First-principles data

Formula, Symmetry, System, Theory, Remark, Result
dicalcium ruthenate, "P21/c, monoclinic", dilute Co solute, DFT (r2SCAN), it replaces Ru, enthalpy of solution at saturation -0.03 eV; solute misfit volume -6.9 Å³ per solute atom; magnetic moment of the solute atom 0.1 Bohr magnetons
(001) ordered W0.75Mo0.25 surface, "Immm, orthorhombic", "outermost layer 2 W, subsurface WMo", DFT (r2SCAN), -, work function 4.9 eV
SrRuO3, Cm, "(20-1) surface, ending in SrO over 2 O, from the bulk band edges", DFT (r2SCAN), -, electron affinity χ 3.6 eV
La3AgSiS7, "P63, hexagonal", Al substitutional on Si (AlSi), hybrid DFT (HSE06), -, transition level (+/-) above Ev 0.35 eV; transition level (+/-) below Ec 2.45 eV